Computed values

Ag3VO4 (C2/c) / DFT-HSE06 / calculated least direct gap: 2.45 eV / calculated band gap with spin-orbit coupling: 2.04 eV
Ag3Au (Pmmm) / DFT-r2SCAN / unscreened plasma energy of free electrons: 8.47 eV / least unscreened plasma energy over polarisations: 8.10 eV / plasmonic quality −ε1/ε2 at 633 nm: 7.5 / sunlight absorbed by an opaque piece: 12 % / daylight through a 10 nm film: 60 % / width of hyperbolic range: 0.00 eV